Computed values

Formula	Symmetry	Case	Theory	Remark	Result	expt.
CoNi3Si8	Pm-3m	Ge substituting for Si, 1 in 16	SevenNet-l3i5 (machine-learned potential)	-	substitution energy 0.4 eV	-
cuprostibite (Cu$_2$Sb)	-	(001) surface, 18.4 Å film	GGA-PBE	doubtful	density of states within about 0.2 eV of the Fermi level 0.382 states/eV per atom	-
Pt$_2$Pd$_4$GeSi$_2$	Amm2, orthorhombic	-	GGA-PBE	-	elastic Debye temperature 260.7 K	-
AgIn3	P63/mmc	Ni substituting for Ag, 1 in 6	GGA-PBEsol	-	substitution energy 0.2 eV	-
AgSnSe$_2$	R$\bar{3}$m, rhombohedral	-	rSCAN	-	density of states within about 0.4 eV of the Fermi level 0.265 states/eV per atom	-
ordered In$_{0.5}$Ga$_{0.5}$P	Pmn2$_1$, orthorhombic	(100) surface, 6.0 Å film	HSE06@PBE	-	electron affinity 4.6 eV	-
ordered Si$_{0.5}$Ge$_{0.5}$	Cm, monoclinic	(010) surface, 7.9 Å film, hydrogen-capped	GGA-PBE	-	ionization potential 4.6 eV	-
NbWS$_4$	P$\bar{6}$m2, hexagonal	point defect Se$_\text{S}$ (next to 3 Nb), 1 in 16	PBE+D3(BJ)	-	density of states within about 0.4 eV of the Fermi level 0.360 states/eV per atom	-
ordered Zr$_{0.5}$Ti$_{0.5}$Ge$_{0.5}$Si$_{1.5}$	C2, monoclinic	(100) surface, 6.5 Å film	GGA-PBEsol	-	work function 4.1 eV	-
GeSSe	P3m1, trigonal	2D sheet, 3 layers	PBE+D3(BJ)	-	cleavage energy 0.4 J/m²	-
HfSnO$_4$	Cmmm, orthorhombic	(100) surface, 13.6 Å film	MACE-MPA-0 (machine-learned potential)	-	surface energy 0.9 J/m²	-
LiBeAs	-	(100)-cut slab, about 9 Å thick (on the ordered crystal's own axes), with Ag for the outermost Li	GGA-PBE	-	ionization potential 4.5 eV	-
PdNiAu$_2$	P4/mmm, tetragonal	-	RPBE	doubtful: it includes the strain energy of another functional's geometry	formation energy 0.0 eV per atom	-
Bi$_3$SbTe$_6$	-	2D sheet	PBE0@PBE	-	ionization potential 5.7 eV	-
TiSi	Cmmm, orthorhombic	(100) surface, 7.2 Å film	LDA	doubtful: it includes the strain energy of another functional's geometry	surface energy 2.0 J/m²	-
Ge$_2$Si$_3$C$_3$Sn$_2$	Cm, monoclinic	point defect V$_\text{Sn}^{0}$ (4-fold site), 30-atom cell, from the pure elements	MACE-MPA-0 (machine-learned potential)	-	formation energy 4.6 eV	-
ScCu$_2$GaO$_4$	P$\bar{3}$m1, trigonal	point defect Cd$_\text{Ga}$, 1 in 4	GGA-PBEsol	-	net spin moment of the cell 1 μB; largest spin moment on one atom 0.093 μB	-
GeSi2C2Sn	P3m1	-	r²SCAN	-	density of states within about 0.4 eV of the Fermi level 0.104 states/eV per atom	-
Ge$_3$H	-	2D sheet, with Cl for the outermost H	GGA-PBEsol	-	mean distance to the nearest neighbour 2.308 Å; height between the outermost atoms 11.64 Å; distance from a replaced site to the nearest atom of the rest of the film 2.165 Å	-
GaBP$_2$	R3m, rhombohedral	point defect Al$_\text{Ga}$, 1 in 7	HSE06@PBE	doubtful	calculated widest gap near the Fermi level 1.228 eV; calculated gap between filled and empty levels 1.228 eV	-
luzonite-type InGa3P4	P-43m	-	PET-OMat-S (machine-learned potential)	-	volume 22 Å³ per atom	-
alpha-quartz SiO$_2$	P3$_2$21, trigonal	-	LDA	doubtful: it includes the strain energy of another functional's geometry	formation energy -3.0 eV per atom	formation enthalpy = -911.5 kJ/mol, or -3.149 eV/atom (low-temperature quartz, 298 K)
orthorhombic NiSi	Pnma, orthorhombic	(001) surface, 13.8 Å film	GGA-PBEsol	-	density of states within about 0.2 eV of the Fermi level 0.391 states/eV per atom	-
ordered Si$_{1.5}$Ge$_{0.5}$C	I$\bar{4}$m2, tetragonal	(100) surface, 9.8 Å film	GGA-PBEsol	-	work function 4.5 eV	-